Simulation summary

- underdense amorphous InGaZnO4 of density 5.24 g/cm³, O atom (bonded to 1 In, 1 Ga and 2 Zn; 3.45 Å from the defect) at an O vacancy (charge 0; the missing O was bonded to 1 Ga and 3 Zn; nearest metals Ga at 1.6 Å, Zn at 1.7 Å, Zn at 2.5 Å, Zn at 2.6 Å and Zn at 3.7 Å): DFT (r2SCAN) (remark: not checked against measurements; a learned potential made the glass; with the core hole its sign may differ) initial-state O 1s core-level shift (CLS) from the mean O binding energy in the defect-free film -0.54 eV, ΔE_B(O 1s, initial state) with respect to the same site in the defect-free cell -0.20 eV